DFT results

When Sn2Pb3SeTe4 in #160 is calculated with r2SCAN0, the computed E_g is 1.15 eV.
When the manganese iron boride MnFeB2 in #38 is calculated with PBEsol+DMFT, the computed E_g is 0.00 eV.
We ran HSE12 on MgHg3Se2Te2 in #160 and found that its computed E_g is 0.33 eV.
When PdO2 in P-3m1 is calculated with LDA+U, the computed E_g is 0.94 eV.